Computed values

r2SCAN with HSE06 band edges predicts that the Eu–InAs(110) interface (remark: this method failed a lab check: a barrier's change between two contacts on one III–V crystal; this method failed a lab check: a barrier's change between two nitrides or other such compounds on Si or Ge) has a barrier height Φ_Bn of -0.447 eV and a barrier height Φ_Bp of 0.696 eV.
r2SCAN+rVV10 with HSE06 band edges predicts that tetragonal MoSi2(001) on tetragonal GeO2(100) (remark: this method failed a lab check: a barrier's change between two metals on one substrate) has a barrier height Φ_Bn of 0.0944 eV and a barrier height Φ_Bp of 3.66 eV.
r2SCAN with HSE06 band edges gives the RuAl–Si(100) interface (remark: this method failed a lab check: a barrier's change between two nitrides or other such compounds on Si or Ge) a barrier height Φ_Bn of 0.649 eV and a barrier height Φ_Bp of 0.470 eV.
r2SCAN+rVV10 with HSE06 band edges gives fcc Al(111) on hexagonal MoS2(0001) (remark: this method failed a lab check: a barrier's change between two metals on one substrate) a barrier height Φ_Bn of 0.475 eV and a barrier height Φ_Bp of 0.971 eV. As measured, Al on MoS2 has a Schottky barrier for electrons of 7 meV, or 0.007 eV (approximate, three layers thick, transistor contact).